First-principles data

1. rhombohedral Zn4SSe2Te (R3m), (11-20) surface, 4.0 Å film: r2SCAN+D3(BJ) ionization potential (IP) 5.96 eV
2. tetragonal ZrTiO4 (P-421m), (1 0 0) surface, 4.7 Å film: EV93 ionization potential (IP) 7.23 eV
3. monoclinic In2Ti2O7 (C2/m), (1 1 0) surface, 5.2 Å film: MS-B86bl ionization potential (IP) 7.00 eV
4. tetragonal Pb2SSe (I41/amd), (1 1 0) surface, 8.5 Å film: HISS+SOC ionization potential (IP) 5.24 eV
5. MgZn2O3 (Cc), (010) surface, 14.5 Å film: DFT (PBEsol) ionization potential (IP) 5.62 eV
6. orthorhombic MnZn2N3 (Cmc21), (1 0 0) surface, 9.4 Å film: HSE03 (remark: not the ground state; doubtful: this k-mesh is coarse for a metal) ionization potential (IP) 5.21 eV
7. BaZn2Sb2 (P-3m1), (11-20) surface, 9.1 Å film: HSE12s (remark: doubtful: this k-mesh is coarse for a metal) ionization potential (IP) 3.83 eV
8. Mg2Pb3S3Se2 (R3m), (11-20) surface, 6.0 Å film: AM05 ionization potential (IP) 4.39 eV
9. KIrS2, (11-20) film, about 11 Å thick (on the ordered crystal's own axes), with Ag for the outermost K: DFT (PBEsol) ionization potential (IP) 5.06 eV
10. cubic IrPTe (P213), (0 0 1) surface, 9.0 Å film: r2SCAN meta-GGA ionization potential (IP) 5.00 eV
11. monoclinic Mo4S5Se2Te (Pm), sheet, 3 layers: DFT-LDA (remark: doubtful) ionization potential (IP) 4.34 eV
12. triclinic YPSe4 (P-1), sheet, 2 layers: r2SCAN+D3(BJ)-ATM ionization potential (IP) 6.17 eV
13. Cd5S4Se (I-4), (100) surface, 4.6 Å film: r2SCAN+rVV10 ionization potential (IP) 6.31 eV
14. InGa2Te2Se (Cm), sheet, 1 layer: TASK ionization potential (IP) 5.28 eV
15. monoclinic PbSnS2 (C2/m), (0 1 0) surface, 4.1 Å film: r2SCAN meta-GGA ionization potential (IP) 4.92 eV
16. monoclinic La3CuO6 (P2/m), (1 1 0) surface, 9.5 Å film: DFT-LDA ionization potential (IP) 5.41 eV
17. LiAlO2 (I41/amd), (110) surface, 8.2 Å film: PBEsol+D3(BJ) ionization potential (IP) 5.87 eV
18. tetragonal LaAuO (P4/nmm), (1 0 1) surface, 14.1 Å film: r2SCAN+D3(BJ)-ATM ionization potential (IP) 4.27 eV
19. rhombohedral CsIBr2 (R-3m), (11-20) surface, 12.8 Å film: HSE06 hybrid DFT ionization potential (IP) 6.66 eV
20. monoclinic ZrTeSe4 (P2/m), sheet, 1 layer: rev-vdW-DF2 ionization potential (IP) 5.87 eV
21. ZnWO4, (001) film, about 8 Å thick ({101} on the underlying tetragonal axes): HSE06 hybrid DFT ionization potential (IP) 8.20 eV
22. rhombohedral LaFAt2 (R3m), sheet, 1 layer: r2SCAN+D3(BJ) ionization potential (IP) 6.03 eV
23. RbZnP (P-6m2), (11-20) surface, 8.1 Å film: DFT (PBEsol) ionization potential (IP) 3.46 eV
24. CsMoO3 (P21/m), (001) surface, 14.2 Å film: DFT (PBEsol) ionization potential (IP) 2.87 eV
25. orthorhombic LaSeCl (Pnma), (1 0 0) surface, 15.0 Å film: DFT (PBEsol) ionization potential (IP) 5.74 eV
26. ZnMoO4 (P2/c), (110) surface, 10.8 Å film: HSE06 hybrid DFT ionization potential (IP) 9.19 eV
27. tetragonal AuInTe2 (I-42m), (0 0 1) surface, 13.8 Å film: HSE06 hybrid DFT ionization potential (IP) 6.03 eV
28. Sr2Nb2O7 (C2/m), (110) surface, 16.9 Å film: HSE03 ionization potential (IP) 7.06 eV
29. monoclinic K2Li2HfSe4 (C2/m), (0 1 0) surface, 6.0 Å film: r2SCAN meta-GGA ionization potential (IP) 3.35 eV
30. tetragonal InAl4P5 (I-4), (1 0 0) surface, 4.4 Å film: HSE06 hybrid DFT ionization potential (IP) 6.11 eV
31. SrInClBr2 (P21/m), (010) surface, 9.4 Å film: r2SCAN+SOC ionization potential (IP) 5.91 eV
32. trigonal Ga2Al2NP3 (P3m1), (11-20) surface, 3.7 Å film: SCAN+rVV10 ionization potential (IP) 6.09 eV